crystal & space group & system & theory & remark & Zn 2p XPS binding energy shift from the pristine host (initial-state approximation, one atom 1.0 Å away from the defect center) [eV] & S 2p XPS binding energy shift from the pristine host (initial-state approximation, one atom 2.6 Å away from the defect center) [eV] & S 2p XPS binding energy shift from the pristine host (initial-state approximation, one atom 2.7 Å away from the defect center) [eV] & Zn 2p XPS binding energy shift from the pristine host (initial-state approximation, one atom 2.8 Å away from the defect center) [eV] & initial-state ΔE_B(Zn 2p), defective minus perfect crystal, for a single atom 3.5 Å from the defect centre (lower signed value of 2 site types there) [eV] & Zn 2p BE(defective) − BE(pristine), initial state only, single atom, higher-valued of 2 kinds of site at 3.5 Å from the defect centre [eV] \\
\hline
zinc-blende ZnS & F-43m & pair made of a S vacancy defect and a S vacancy defect, charge state +2 & r2SCAN meta-GGA & such values missed their lab check, which had only other elements & 1.06 & 0.64 & 0.55 & 0.83 & 0.94 & 1.25 \\